Ca2AgZnN (calcium silver zinc nitride) [P2_1/m, #11] was studied in r2SCAN meta-GGA, where its imaginary part of the interband dielectric function at 0.5 eV equals 39, its imaginary part of the interband dielectric function at 0.75 eV equals 21, its imaginary part of the interband dielectric function at 1 eV equals 10, its imaginary part of the interband dielectric function at 1.25 eV equals 11, its imaginary part of the interband dielectric function at 1.5 eV equals 10 and its imaginary part of the interband dielectric function at 2 eV equals 8.2. Ta2Be intermetallic [I4/mcm, #140] was studied in r2SCAN meta-GGA, where its imaginary part of the interband dielectric function at 0.5 eV equals 56, its imaginary part of the interband dielectric function at 0.75 eV equals 34, its imaginary part of the interband dielectric function at 1 eV equals 34, its imaginary part of the interband dielectric function at 1.25 eV equals 37, its imaginary part of the interband dielectric function at 1.5 eV equals 30 and its imaginary part of the interband dielectric function at 2 eV equals 20.